Computed values

crystal	symmetry	case	method	remark	highest power factor over relaxation time (300 K) [×10¹⁰ W/(m K² s)]	highest power factor over relaxation time (600 K) [×10¹⁰ W/(m K² s)]	highest power factor over relaxation time (900 K) [×10¹⁰ W/(m K² s)]
W3MoTe8	P-6m2	electrons	r2SCAN + spin-orbit coupling	The undoped crystal's own electrons and holes change the coefficient by 10 μV/K or more up to 10¹⁸ per cm³ at 600 K and up to 10¹⁹ at 900 K, and the second set's often at heavier doping and lower temperature too. Those values hang on the gap, and on giving electrons and holes the same relaxation time. r2SCAN usually makes a gap too narrow	14	39	57